Computed values

- Ge4SeS3 (P-1), interstitial Pt, an ordered alloy: hybrid DFT (HSE06) minimum Pt–Ge interatomic distance in charge state +2 2.34 Å, minimum Pt–S interatomic distance in charge state 0 2.28 Å